DFT results

Task: estimate the r²SCAN+rVV10//rev-vdW-DF2 result for Al(Me-amd)I2/Ni2Al3(10-11) (Al-terminated) (Me-amd: N,N'-dimethylacetamidinate) (remark: the same calculation in rev-vdW-DF2 missed its lab check; an adsorbate has partly split; some starts fell apart, so it may be short-lived).
Answer: ΔE_ads (negative for stable adsorption) -2.83 eV and E_form (ref. Al(s), CH₄(g), NH₃(g), HI(g), H₂(g)) -1.21 eV

Task: estimate the r²SCAN+rVV10 result for dicobalt hexacarbonyl tert-butylacetylene adsorbed on Si(111), with one Cl on each top Si atom (coverage 0.87 per nm², intact) (remark: not checked against measurements).
Answer: binding energy to the surface (negative if bound) -0.72 eV